Computed values

We ran HSE06 ΔSCF on r2SCAN+rVV10 geometries on a surface Zn atom (bonded to 4 O; 1.3 Å below the adsorbate-free surface's top heavy atom; one of 3 alike) beside intact adsorbed SiH2I2 on hydroxylated wz-ZnO(0001) (5.6 μ-OH nm⁻²) (coverage 0.92 per nm²) (remark: its lab check passed, but had no case like this; the slab has an unscreened polarization field; the slab's own field lowers the top's lines by roughly 0.2 eV against the substrate's; its calibration, in a metal, may not carry over; at best metastable, as a reacted form is lower; a bond of the surface opens) and found that its core-level Zn 2p3/2 binding energy (from the vacuum level of the adsorbate-free surface, calibrated to one measured line) is 1024.71 eV.